| crystal | space group | method | result |
|---|---|---|---|
| MnFeSi2 | Fm-3m, #225 | r2SCAN | bulk modulus 262 GPa |
| LaCeF6 | Amm2, #38 | HSE06 | calculated smallest direct band-gap energy Eg,dir 4.80 eV |